Calculated properties

At the r²SCAN+rVV10 level, the band of the bend of CH bonded to two C and Hf (mixed with the C-C stretch of CH bonded to two C and Hf; the 3rd highest in wavenumber of 5 such; 2 modes per cell) at the reacting site after the step N-H* + HfCp(NMe2)3 → N-Hf(C5H5)(NMe2)2* + HNMe2 on β-Si$_3$N$_4$(0001) covered with NH$_2$ (6.0 nm⁻²) and NH (6.0 nm⁻²) (slab model with a cell area of 1.5 nm²) (remark: such values missed their lab check in r2SCAN+rVV10; the product may have lower forms) shows an ω$_{harm}$ (intensity-weighted mean) of 1031 cm-1 and a harmonic frequency with H replaced by D of 782 cm-1.
According to PBEsol at r²SCAN's lattice, a C-on-O substitution (CO) in baddeleyite-type hafnium oxide (charge -2, at a 4-fold site of O, C1 symmetry, local vibrational mode: the only one) (remark: its lab check passed, but had no case like this; may lie within the host's longitudinal optical band) has a harmonic vibrational wavenumber of 841 cm-1.